First-principles data

1. (010) Pd$_2$NiTe$_6$ surface in C2/m, 8.0 Å thick: r²SCAN electronic DOS in a window of about ±0.2 eV centered on the Fermi energy 0.449 states/eV per atom
2. (110) HfMnAu$_4$ surface in P4/mmm, 9.8 Å thick: HSE electronic DOS in a window of about ±0.2 eV centered on the Fermi energy 0.383 states/eV per atom, DOS spin polarization near E$_F$ -6.89 %, largest on-site spin moment 4.509 μB
3. NdTe$_3$ (neodymium tritelluride) in Cmcm, 2D sheet, 2 ML: rVV10 (remark: doubtful) electronic DOS in a window of about ±0.2 eV centered on the Fermi energy 0.514 states/eV per atom
4. CoNi$_2$Al$_2$, (10$\bar{1}$1)-oriented film, slab thickness of about 9 Å, surface indexed in the ordered cell: HSE electronic DOS in a window of about ±0.2 eV centered on the Fermi energy 0.248 states/eV per atom, largest on-site spin moment 1.541 μB
5. (11$\bar{2}$0) zeta-V$_4$C$_3$ surface, 4.3 Å thick: HSE electronic DOS in a window of about ±0.2 eV centered on the Fermi energy 0.339 states/eV per atom
6. Sc2Au4ZnGa in R-3m: r2SCAN+SOC electronic DOS in a window of about ±0.2 eV centered on the Fermi energy 0.422 states/eV per atom
7. NbWSnS$_6$ in Cm, 2D sheet, 2 ML: r2SCAN+D3(BJ) electronic DOS in a window of about ±0.2 eV centered on the Fermi energy 0.351 states/eV per atom
8. Hf$_5$Rh$_4$Zn in P4/mmm: GGA-PBEsol electronic DOS in a window of about ±0.2 eV centered on the Fermi energy 0.698 states/eV per atom
9. Mo$_2$GaC, (10$\bar{1}$0)-oriented film, t ≈ 8 Å, outermost Ga atoms replaced with In: HSE electronic DOS in a window of about ±0.2 eV centered on the Fermi energy 0.502 states/eV per atom
10. MoRuAl$_4$ in Cmmm: vdW-DF-C09 electronic DOS in a window of about ±0.2 eV centered on the Fermi energy 0.906 states/eV per atom
11. MnFe7 in Cmmm, (010) surface, 7.9 Å film: GGA-PBEsol electronic DOS in a window of about ±0.2 eV centered on the Fermi energy 1.247 states/eV per atom, DOS spin polarization near E$_F$ 22.04 %, largest on-site spin moment 2.485 μB
12. SrAl in R$\bar{3}$m: r2SCAN-L electronic DOS in a window of about ±0.2 eV centered on the Fermi energy 0.537 states/eV per atom, avg. Fermi velocity v$_F$ 3.181 10⁵ m/s
13. Ag$_3$In in P6$_3$/mmc: SCAN+rVV10 electronic DOS in a window of about ±0.2 eV centered on the Fermi energy 0.295 states/eV per atom
14. (11$\bar{2}$0) HfTi$_2$C$_2$N surface in P3m1, 6.2 Å thick: r²SCAN electronic DOS in a window of about ±0.2 eV centered on the Fermi energy 0.516 states/eV per atom
15. Sr2PtZn in P21/m, (010) surface, 8.8 Å film: GGA-PBEsol electronic DOS in a window of about ±0.2 eV centered on the Fermi energy 0.454 states/eV per atom
16. CaZn3Ge2 in C2/m, (001) surface, 13.5 Å film: GGA-PBEsol electronic DOS in a window of about ±0.2 eV centered on the Fermi energy 0.279 states/eV per atom
17. (100) IrCo$_7$Ni$_2$ surface in C2/m, 12.5 Å thick: HISS electronic DOS in a window of about ±0.2 eV centered on the Fermi energy 0.224 states/eV per atom, DOS spin polarization near E$_F$ 7.62 %, largest on-site spin moment 2.270 μB
18. (10$\bar{1}$0) Mg$_3$La$_3$Pt$_2$Pd surface in P$\bar{6}$2m, 13.2 Å thick: r²SCAN electronic DOS in a window of about ±0.2 eV centered on the Fermi energy 0.782 states/eV per atom
19. Sc$_4$RuCu$_2$Ga in R$\bar{3}$m: r²SCAN electronic DOS in a window of about ±0.2 eV centered on the Fermi energy 0.538 states/eV per atom
20. (10$\bar{1}$0) MgSc$_4$PtCu$_2$ surface in R$\bar{3}$m, 5.4 Å thick: GGA-PBEsol electronic DOS in a window of about ±0.2 eV centered on the Fermi energy 0.980 states/eV per atom
21. YB$_4$ (yttrium tetraboride) in P4/mbm, (101) surface plane, 5.2 Å thick: optB88-vdW electronic DOS in a window of about ±0.2 eV centered on the Fermi energy 0.296 states/eV per atom
22. (100) SrCa$_5$Zn$_6$ surface in Cmmm, 7.8 Å thick: HSE12 electronic DOS in a window of about ±0.2 eV centered on the Fermi energy 0.601 states/eV per atom
23. Ta$_3$GeSi$_5$ in C2: GGA-PBEsol electronic DOS in a window of about ±0.2 eV centered on the Fermi energy 0.345 states/eV per atom
24. Sc$_5$SbSe$_5$, (100)-oriented film, slab thickness of about 12 Å, surface indexed in the ordered cell: vdW-DF2 electronic DOS in a window of about ±0.2 eV centered on the Fermi energy 0.535 states/eV per atom